Task: estimate the r²SCAN result for a Zn atom (bonded to 4 O; 3.54 Å from the defect) at interstitial H (charge -1; as H on metal; nearest metals Ga at 1.6 Å, Ga at 2.0 Å, In at 2.6 Å, Zn at 3.5 Å and Zn at 3.5 Å) in InGaZnO4 (amorphous, quench rate = 270 K/ps) (remark: such values missed their lab check; a learned potential made the glass; usually not the lowest form at this charge).
Answer: QCC C_Q for Zn-67 16.4 MHz and ηQ 0.64